r²SCAN+U predicts that Mn2MoF7 (manganese molybdenum fluoride) [Cc, #9] has a density of 4.16 g/cm³ and an energy above competing phases of 57 meV/atom.
DFT (r2SCAN) gives Sr4O2(SO4)S [P1, #1] a density of 3.93 g/cm³, an energy above competing phases of 75 meV/atom and a cohesive energy of 5.05 eV/atom.
r²SCAN+rVV10 predicts that CoRhZrTe6 (cobalt rhodium zirconium telluride) [Cm, #8] has a density of 7.18 g/cm³, an energy above competing phases of 100 meV/atom, a cohesive energy of 4.01 eV/atom and a states at Fermi level of 0.38 per eV per atom.
r²SCAN+rVV10 predicts that Bi2MoO5 [Pca21] has a density of 8.11 g/cm³, an energy above competing phases of 92 meV/atom, a cohesive energy of 4.80 eV/atom and a states at Fermi level of 0.14 per eV per atom.
DFT (r2SCAN) predicts that MnFeGa2 [Pmmn] has a density of 7.73 g/cm³, an energy above competing phases of 49 meV/atom, a cohesive energy of 3.52 eV/atom and a states at Fermi level of 0.38 per eV per atom.
DFT (r2SCAN) predicts that Tl4O(CO3) [C2/m, #12] has a density of 7.32 g/cm³, an energy above competing phases of 46 meV/atom and a cohesive energy of 4.03 eV/atom.
DFT (r2SCAN) predicts that the Fe-Co-Al compound FeCoAl4 [P4/mmm, #123] has a density of 4.86 g/cm³, an energy above competing phases of 10 meV/atom, a cohesive energy of 4.29 eV/atom and a states at Fermi level of 0.11 per eV per atom.
r²SCAN+rVV10 gives K4Mo2O7(O2) [Cm, #8] a density of 3.27 g/cm³, an energy above competing phases of 59 meV/atom and a cohesive energy of 4.84 eV/atom.